Computed values

boundary diffusion of S in hcp Ru along the (11-21)[1-100] symmetric tilt boundary
functional: r2SCAN
remark: this method missed its lab check
segregation energy from its most stable site in bulk Ru (negative if bound): -1.40 eV